compound	case	method	remark	Φ_coated − Φ_uncoated [eV]
bare Cu(100) surface	ordered monolayer of the thiol C4H10S (R-SH → RS* + ½ H2, R = butyl), 3.94 molecules per nm², 1 per cell	BEEF-vdW on rev-vdW-DF2 geometries	this kind of calculation missed its lab check; without the metal adatoms that real thiolates bind; such changes were mostly too negative	-1.46